* Al4ZrHfO10 in Amm2: SevenNet-l3i5 (machine-learned potential) mean atomic volume 11.5 A^3/atom
* tetragonal CHN: MGGAC effective mass of electrons 1.06 mₑ